Computed values

Task: estimate the r2SCAN result for tetragonal Cu$_2$MnHfS$_4$ (I-42m) (+2% biaxial strain in the (010) plane, other dimensions held).
Answer: theoretical energy band gap 1.6 eV

Task: estimate the M06 result for monoclinic BiAlPAs (Cm).
Answer: theoretical energy band gap 1.0 eV

Q: What does MS0 give for rhombohedral Re$_3$ZrS$_4$Te$_4$ (R3m)?
A: The theoretical energy band gap is 0.0 eV.

Q: What does rSCAN give for trigonal CuLi$_2$IrH$_6$ (P-3m1) (on the lattice of NaLi2IrH6)?
A: The theoretical energy band gap is 2.3 eV.

Task: estimate the r2SCAN0 result for wurtzite MgTe (-4.5% uniaxial strain along [11-20], other dimensions held).
Answer: theoretical energy band gap 4.5 eV
Experimentally, unstrained MgTe (β, wurtzite, P63mc) has a band gap of 3.49 eV (direct).

Q: What does AM05 give for Pd (+0.75% biaxial strain in the (111) plane)?
A: The theoretical energy band gap is 0.0 eV.
In the lab, unstrained Pd (Fm-3m) shows a band gap of 0 eV (a metal, no gap).

Task: estimate the HSE06 result for TiSnPtS6 (P3m1) (-1.6% biaxial strain in the (0001) plane).
Answer: theoretical energy band gap 1.0 eV

Task: estimate the HSE06 result for orthorhombic MoS$_3$ (Imma).
Answer: theoretical energy band gap 0.0 eV

Q: What does DD-RSH-CAM give for monoclinic C$_{14}$H$_{18}$Au$_2$Cl$_4$N$_2$ (C2/m)?
A: The theoretical energy band gap is 3.9 eV.

Task: estimate the r2SCAN+rVV10+SOC result for monoclinic SrCaPd$_2$Al$_4$Si$_2$ (C2).
Answer: theoretical energy band gap 0.0 eV

Task: estimate the r2SCAN result for orthorhombic CaTiN$_2$ (Pmmn).
Answer: theoretical energy band gap 1.1 eV

Q: What does r2SCAN give for rhombohedral CaYB$_2$S$_6$ (R-3) (at 2 GPa)?
A: The theoretical energy band gap is 0.0 eV.